DFT results

r2SCAN-D4//PBE0-D3(BJ) predicts that the gas-phase reaction [BFCl2]2 → 2 BFCl2 (remark: not checked against measurements; the dimer is a loose pair) has a heat of dissociation at 298 K of 6.5 kJ mol⁻¹. ωB97X-D3(BJ) gives the vapor-phase oxidative addition (OA) step Co(CO)2(NO) + CH3CH2I → Co(C2H5)I(CO)2(NO) (remark: spin-contaminated; the path may end in a higher isomer of the product) a Hirshfeld atomic charge q(Co) in the product of 0.03 e. HSE06-D3(BJ)//r2SCAN+rVV10 gives the reaction O-H* + MoO2Br2 → O-MoO2Br* + HBr at a full inhibitor layer of bis(dimethylamino)dimethylsilane (bound by SiMe2(NMe2)2 + H* → SiC4H12N* + C2H7N; 2.1 per nm²) on non-crystalline SiO2 with 4.1 surface OH groups per square nanometer (1.45 nm² cell) (remark: not checked against measurements; one patch of a glass that a learned potential made; the slab has a lower form) an energy of the adsorbed products relative to the separated reactants of -0.11 eV and an overall energy change of reaction from isolated reactants to isolated products of -0.08 eV. PBE0-D3(BJ) on r2SCAN+rVV10 geometries predicts that the reaction P=O + NH3 → P(NH2)-OH of one molecule with one P=O bond in P-doped silica glass (PSG, atomic P/Si = 1/8, Si32P4O74 supercell) (mean over 3 typical bonds) (remark: barely checked against measurements; the glass is a bond-switching model; probably about 0.2 eV too low, to judge by coupled cluster on molecules; at some sites it includes the molecule's move from another atom, where it may react more easily) has a barrier height from the molecule's lowest-energy configuration adjacent to the bond of 1.88 eV. rev-vdW-DF2//r2SCAN+rVV10 predicts that GaEt3 adsorbed on hydroxylated anatase TiO2(001), with 4.7 terminal OH per nm² (coverage 0.78 per nm², intact) (remark: not checked against measurements; the real surface's reconstruction is left out) has an adsorbate binding energy Eb (more negative = stronger binding) of -0.80 eV. RPBE + dilute-defect thermodynamics predicts that a silicon-on-molybdenum antisite defect in pentamolybdenum trisilicide in I4/mcm, no. 140 (the 16k Mo site) (remark: not checked against measurements) has an effective E_f of the defect in stoichiometric material at low T of 2.21 eV. r2SCAN+rVV10 gives a surface N atom (bonded to 5 Ti, and to Al of the adsorbate; 0.1 Å above the adsorbate-free surface's top heavy atom) beside intact adsorbed AlMe3 on pristine TiN(100) (coverage 0.86 per nm²) a minimum N–Ti bond length of 2.18 Å, a longest N-Ti bond distance of 2.19 Å and a distance from surface N to the bonded Al atom of the adsorbate of 1.94 Å. r2SCAN-D4//ωB97X-D3(BJ) gives the electron-attachment-induced cleavage of vapor-phase Zr(SiCl3)Cl3 into neutral Zr(SiCl3)Cl2 and the atomic chlorine anion (remark: not checked against measurements) a thermochemical onset at 0 K of 1.05 eV. RPBE//rev-vdW-DF2 predicts that Ir(PF3)(ads) → Ir(ads) + PF3(ads) on Ir(111) (remark: this method puts whole depositions too far uphill) has an energy change of the surface reaction, each species adsorbed on its own of 0.21 eV. RPBE on rescaled PBEsol geometries predicts that atomic hydrogen adsorbed on the (100) surface of copper in Fm-3m, no. 225 (unreconstructed, with the step along [011], on the vicinal (9 -1 1) surface with terraces 11.4 Å wide, one H per 7.6 Å of step, with H at the step, bonded to 1 Cu of the step's edge and 2 Cu of the step's foot) (remark: not checked against measurements) has an E − E(most stable terrace site) of 0.08 eV. PBE0-D3(BJ) predicts that gaseous Al(CH3)2I has a r(Al–C) between the central atom and the ligand of 1.943 Å, a r(Al–I) between the central atom and the ligand of 2.497 Å, an IAO charge on the central Al of 0.97 e and a Bader charge on the central Al of 2.25 e. CCSD(T)//ωB97X-D3(BJ) gives gaseous SiF3(NH3) (name: amminetrifluorosilicon) (remark: not checked against measurements) a vertical ionisation energy (VIE) of 8.19 eV, an adiabatic ionization energy (AIE) of 5.40 eV, a vertical electron affinity (VEA) of 0.74 eV, an adiabatic electron affinity for forming the anion as weakly bound fragments of 2.27 eV and a vertical detachment energy (VDE) of the anion as a loosely bound fragment complex of 3.54 eV. transition-state theory on rev-vdW-DF2//r2SCAN+rVV10 gives the reaction SiH3Me → SiH2Me* + H* (SiH3Me = methylsilane) on bare Si0.5Ge0.5(100) in the p(2×2) buckled-dimer reconstruction (1.22 nm² cell, gas at 10 Pa) (remark: this method missed its lab check on sticking probabilities; a lower path may exist; one random arrangement of the alloy; the product can fall back, so it assumes a further step that takes 1 s) a log10 of the site-normalised net rate (s⁻¹) at 150 °C, parallel reactions not considered of 1.3, a log10 of the site-normalised net rate (s⁻¹) at 250 °C, parallel reactions not considered of 1.3, a log10 of the site-normalised net rate (s⁻¹) at 350 °C, parallel reactions not considered of 0.8 and a log10 of the site-normalised net rate (s⁻¹) at 450 °C, parallel reactions not considered of -0.8. HSE06 on r2SCAN geometries gives an O atom (bonded to 2 In and 1 Ga; 3.45 Å from the defect) at interstitial H (charge +1; as a hydroxyl; nearest metals Zn at 2.6 Å, In at 2.6 Å, In at 2.7 Å, Ga at 3.4 Å and Ga at 3.4 Å) in a-InGaZnO4 (cooling rate 270 K/ps) (remark: such values missed their lab check; a learned potential made the glass) a C_Q (e²qQ/h) of ¹⁷O of 6.47 MHz. r2SCAN+rVV10 gives one CO2 molecule in bridged organosilica glass (SiCOH) with 25% CH2 and 75% O bridges (simulated as Si32C16O48H32) (at one cell's bottleneck, in a ring of 8 Si, 2 C and 6 O atoms, centred 2.06 Å from the nearest atom of the undisturbed glass, closest contact C to H 2.25 Å) (remark: not checked against measurements; the glass is a bond-switching model) an energy barrier for permeation from the gas phase to the highest saddle point on the most favourable path through the glass of 0.52 eV, an Ea for diffusion (highest transition state on the easiest route through the glass vs. the most stable site) of 0.99 eV and a zero-point energy (ZPE) correction to the energy barrier for permeation of 0.04 eV. r2SCAN ΔSCF on r2SCAN+rVV10 geometries predicts that a surface N atom (bonded to H and Si, and to Si of the adsorbate; accepting an H bond from N, donating an H bond to N; 0.1 Å above the adsorbate-free surface's top heavy atom) beside the adsorbed product of the step N-H* + SiMe2(NMe2)2 → N-SiMe(NMe2)2* + CH4 on NH2- and NH-covered beta-phase Si3N4(0001) (6.0 and 6.0 per nm², respectively) (coverage 0.67 per nm²) (remark: its lab check passed, but had no case like this; the product may have lower forms) has an EB(N 1s) (adsorbate-free surface E_vac = 0, calibrated to one experimental line) of 401.25 eV, a N 1s core-level shift with respect to the substrate line of 0.83 eV, a N 1s initial-state shift vs. the substrate line of 0.45 eV and a N 1s final-state shift vs. the substrate line of 0.38 eV.